Simulation summary

The reaction O-H* + MoO2Cl2 → O-MoO2Cl* + HCl at a full inhibitor layer of octylphosphonic acid (bound by OctPO3H2 → OctPO3H2*; 4.5 per nm²) on amorphous Al2O3 with 7.2 OH per nm² (1.11 nm² cell, gas at 10 Pa) was studied in transition-state theory on rev-vdW-DF2//r2SCAN+rVV10 (remark: not checked against measurements; an unconfirmed saddle; one patch of a glass that a learned potential made; the reference layer relaxed to a lower form; the slab has a lower form; with estimated vibrations), where its log10 of the net rate per site in s⁻¹, ignoring competing reactions (250 °C) equals -21.5, its log10 of the net rate per site in s⁻¹, ignoring competing reactions (400 °C) equals -16.7 and its log10 of the net rate per site in s⁻¹, ignoring competing reactions (550 °C) equals -13.6. The reaction [C6H5N]H* + InCp → [C6H5N]In* + CpH (InCp = (cyclopentadienyl)indium) at a full inhibitor layer of aniline (bound by aniline → C6H6N* + ½ H2; 4.5 per nm²), less one molecule per cell, on bare TiN(100) (1.78 nm² cell, gas at 10 Pa) was studied in transition-state theory on rev-vdW-DF2//r2SCAN+rVV10 (remark: not checked against measurements; its electronic state is in doubt; with estimated vibrations), where its log10 of the net rate per site in s⁻¹, ignoring competing reactions (150 °C) equals -12.2, its log10 of the net rate per site in s⁻¹, ignoring competing reactions (250 °C) equals -9.8 and its log10 of the net rate per site in s⁻¹, ignoring competing reactions (350 °C) equals -8.1.